Computed values

Cs2CaMgAs2 (P-4m2)
functional: HSE
ΔEf: -0.85 eV/atom

Co4HfNbSi4 (Cmmm), on the lattice of Co4HfZrSi4
functional: HSE
computed electronic band gap: 0.00 eV

MgHfGeO5 (Cmc21)
functional: GGA-PBEsol
remark: doubtful
hole effective mass mh* harmonically averaged over directions: 2.708 mₑ

TiAg2 (Cmcm)
functional: HSE
remark: not the ground state
magnetization M: 0.28 μB per atom

AlMoPt6 (P4/mmm)
functional: GGA-PBEsol
room-temperature resistivity: 36.6 μΩ cm

RbCdAlBr6 (P312)
functional: GGA-PBEsol
ΔEf: -1.31 eV/atom

YTiGe (P4/nmm)
functional: HISS
computed electronic band gap: 0.00 eV

Ir3PtSn8 (Pm-3m)
functional: GGA-PBEsol
longitudinal acoustic velocity (polycrystalline average): 4.018 km/s
transverse acoustic velocity vT in polycrystalline form: 1.881 km/s
elastic-constant Debye temperature TD: 226.8 K

GaAl3AsP2Sb (Amm2)
functional: MACE-MPA-0 (machine-learned potential)
atomic volume: 23.4 Å^3/atom

AcHgO6I (P312), +1.5% biaxial strain in the (0001) plane
functional: r2SCAN+D3(BJ)
energy relative to the unstrained structure: 4.616 meV atom⁻¹
mean in-plane stress (negative in compression): 3.162 GPa

Mg2ZnO3 (Immm), +1.6% uniaxial strain along [001]
functional: r2SCANh
computed electronic band gap: 4.45 eV

TaAl (P63/mmc)
functional: GGA-PBEsol
remark: without LO-TO splitting
ω_max(Γ): 337 cm⁻¹